DFT results

InTlCl4Br2 in P1; r2SCAN (remark: doubtful); directionally averaged hole effective mass (harmonic mean): 2.702 m_0
Li3Cs3P2 in R-3m; WC (remark: doubtful); directionally averaged hole effective mass (harmonic mean): 2.045 m_0
SnSi3S8 in P-4; PBEsol (remark: doubtful); directionally averaged hole effective mass (harmonic mean): 1.233 m_0
ScAuS2 in R-3m; PBEsol; directionally averaged hole effective mass (harmonic mean): 0.385 m_0; G_Hill: 17.65 GPa; E_VRH: 48.86 GPa; c11: 78.65 GPa; c12: 34.97 GPa
ZnCd6Te7 in R3m; PBEsol; directionally averaged hole effective mass (harmonic mean): 0.149 m_0; G_Hill: 14.92 GPa; E_VRH: 40.04 GPa; c11: 65.09 GPa; c12: 31.62 GPa
InZnCsBr4Cl2 in C2; LDA (remark: doubtful); directionally averaged hole effective mass (harmonic mean): 1.504 m_0
Ca2Ba2SiGeSe8 in Pm; r2SCAN; directionally averaged hole effective mass (harmonic mean): 0.617 m_0
RhAuO2 in P6_3/mmc; LDA; directionally averaged hole effective mass (harmonic mean): 3.498 m_0
AgK2CsO2 in I4/mmm; v2-sregTM; directionally averaged hole effective mass (harmonic mean): 2.343 m_0
SBN50 in P2/m; r2SCAN (remark: doubtful); directionally averaged hole effective mass (harmonic mean): 1.798 m_0
GaIn2NaF6 in Fm-3m; MS1; directionally averaged hole effective mass (harmonic mean): 1.996 m_0
Al4GaAs3P2 in R3m; r2SCAN; directionally averaged hole effective mass (harmonic mean): 0.295 m_0